Formula & System & Theory & Remark & Result \\
\hline
amorphous InGaZnO$_4$ & In atom (bonded to 5 O at 2.06 to 2.21 Å), defect-free, melt-quenched sample 4 & DFT (r2SCAN) & such values missed their lab check, which had only other elements; a learned potential made the glass & quadrupole coupling C_Q of ¹¹⁵In -127 MHz; field-gradient asymmetry η 0.63 \\
amorphous 5:1:3 indium-gallium-zinc oxide & In atom (bonded to 5 O at 2.03 to 2.27 Å), defect-free, melt-quenched sample 4 & r²SCAN with semicore states & such values missed their lab check, which had only other elements; a learned potential made the glass & quadrupole coupling C_Q of ¹¹⁵In -234 MHz \\
amorphous In$_2$O$_3$ & In atom (bonded to 5 O; 3.52 Å from the defect) at an O vacancy (charge +2; the missing O was bonded to 4 In; nearest metals In at 2.1 Å, In at 2.2 Å, In at 2.3 Å, In at 2.7 Å and In at 3.5 Å) & HSE06 on r²SCAN geometries & such values missed their lab check, which had only other elements; a learned potential made the glass; the structure isn't a minimum in HSE06; includes a lasting rearrangement of the glass & quadrupole coupling C_Q of ¹¹⁵In 209 MHz \\
amorphous In-Ga-Zn oxide (In:Ga:Zn = 10:1:1) & In atom (bonded to 5 O; 2.42 Å from the defect) at an O vacancy (charge +2; the missing O was bonded to 4 In; nearest metals In at 2.3 Å, In at 2.4 Å, In at 2.4 Å, In at 2.8 Å and In at 3.4 Å) & DFT (r2SCAN) & such values missed their lab check, which had only other elements; a learned potential made the glass & quadrupole coupling C_Q of ¹¹⁵In 134 MHz; field-gradient asymmetry η 0.75 \\
amorphous 2:1:1 indium-gallium-zinc oxide & In atom (bonded to 5 O; to 6 O without the defect; 3.76 Å from the defect) at an O vacancy (charge +2; the missing O was bonded to 2 In and 1 Ga; nearest metals In at 2.3 Å, Ga at 2.4 Å, In at 2.4 Å, In at 2.7 Å and Ga at 3.5 Å) & HSE06 on r²SCAN geometries & such values missed their lab check, which had only other elements; a learned potential made the glass; includes a lasting rearrangement of the glass & quadrupole coupling C_Q of ¹¹⁵In 262 MHz \\
amorphous indium-zinc oxide (1:3 In:Zn) & In atom (bonded to 5 O; 3.66 Å from the defect) at an O vacancy holding two H (charge 0; as two H on metals; the missing O was bonded to 1 In and 3 Zn; nearest metals Zn at 2.1 Å, Zn at 2.1 Å, Zn at 2.3 Å, In at 2.3 Å and Zn at 3.2 Å) & HSE06 on r²SCAN geometries & such values missed their lab check, which had only other elements; a learned potential made the glass; the sign means little, as η is near 1 & quadrupole coupling C_Q of ¹¹⁵In -176 MHz \\
amorphous In-Ga-Zn oxide (In:Ga:Zn = 4:1:1) & In atom (bonded to 6 O at 2.06 to 2.44 Å), defect-free, quenched sample 1 & HSE06 on r²SCAN geometries & such values missed their lab check, which had only other elements; a learned potential made the glass & quadrupole coupling C_Q of ¹¹⁵In -258 MHz \\
amorphous 4:2:3 indium-gallium-zinc oxide & In atom (bonded to 5 O at 2.12 to 2.16 Å) (the lower in coupling of 2 such), defect-free, melt-quenched sample 6 & r²SCAN with semicore states & such values missed their lab check, which had only other elements; a learned potential made the glass & quadrupole coupling C_Q of ¹¹⁵In -143 MHz \\
amorphous 1:3:2 indium-gallium-zinc oxide & In atom (bonded to 5 O at 2.05 to 2.35 Å), defect-free, melt-quenched sample 4 & DFT (r2SCAN) & such values missed their lab check, which had only other elements; a learned potential made the glass & quadrupole coupling C_Q of ¹¹⁵In 186 MHz; field-gradient asymmetry η 0.71 \\
amorphous 2:1:2 indium-gallium-zinc oxide & In atom (bonded to 5 O at 2.06 to 2.23 Å), defect-free, melt-quenched sample 4 & DFT (r2SCAN) & such values missed their lab check, which had only other elements; a learned potential made the glass & quadrupole coupling C_Q of ¹¹⁵In 85 MHz; field-gradient asymmetry η 0.45 \\
amorphous 2:2:1 indium-gallium-zinc oxide & In atom (bonded to 6 O; 3.88 Å from the defect) at interstitial H (charge +1; as a hydroxyl; nearest metals In at 2.3 Å, Ga at 2.6 Å, In at 2.6 Å, In at 2.7 Å and Ga at 2.9 Å) & LAK on r²SCAN geometries & such values missed their lab check, which had only other elements; a learned potential made the glass & quadrupole coupling C_Q of ¹¹⁵In -148 MHz \\
amorphous In-Ga-Zn oxide (In:Ga:Zn = 1:1:2) & In atom (with a share of the trapped electrons; neighbours O at 2.10, 2.10, 2.19 and 2.21 Å; nearest metal In at 2.78 Å; 2.6 Å from the defect) at an O vacancy holding one H (charge -1; as H on metal; the missing O was bonded to 3 In and 1 Zn; nearest metals Zn at 1.9 Å, In at 2.2 Å, In at 2.6 Å, In at 3.1 Å and Zn at 3.7 Å) & LAK on r²SCAN geometries & such values missed their lab check, which had only other elements; a learned potential made the glass; metals trap two of the electrons, and in HSE06 such forms are almost never as stable as charge +1; includes a lasting rearrangement of the glass & quadrupole coupling C_Q of ¹¹⁵In 196 MHz; field-gradient asymmetry η 0.26 \\
amorphous 5:1:6 indium-gallium-zinc oxide & In atom (bonded to 4 O; to 5 O without the defect; 2.54 Å from the defect) at an O vacancy holding one H (charge +1; as H on metal; the missing O was bonded to 2 In and 2 Zn; nearest metals Zn at 2.0 Å, In at 2.3 Å, Zn at 2.4 Å, In at 2.5 Å and Zn at 2.9 Å) & HSE06 on r²SCAN geometries & such values missed their lab check, which had only other elements; a learned potential made the glass & quadrupole coupling C_Q of ¹¹⁵In 373 MHz \\
amorphous 3:1:1 indium-gallium-zinc oxide & In atom (bonded to 6 O; 3.77 Å from the defect) at an O vacancy holding two H (charge 0; as two H on metals; the missing O was bonded to 3 In; nearest metals In at 2.0 Å, In at 2.2 Å, In at 2.5 Å, Zn at 2.6 Å and In at 3.6 Å) & LAK on r²SCAN geometries & such values missed their lab check, which had only other elements; a learned potential made the glass & quadrupole coupling C_Q of ¹¹⁵In -329 MHz \\
amorphous indium-gallium oxide (2:1 In:Ga) & In atom (bonded to 6 O; to 7 O without the defect; 2.67 Å from the defect) at interstitial H (charge +1; as a hydroxyl; nearest metals Ga at 2.3 Å, Ga at 2.5 Å, In at 2.7 Å, In at 3.1 Å and In at 3.3 Å) & LAK on r²SCAN geometries & such values missed their lab check, which had only other elements; a learned potential made the glass; includes a lasting rearrangement of the glass & quadrupole coupling C_Q of ¹¹⁵In -200 MHz \\
amorphous In-Ga oxide (In:Ga = 1:2) & In atom (bonded to 6 O at 2.12 to 2.29 Å), defect-free, quenched sample 2 & HSE06 on r²SCAN geometries & such values missed their lab check, which had only other elements; a learned potential made the glass & quadrupole coupling C_Q of ¹¹⁵In 208 MHz \\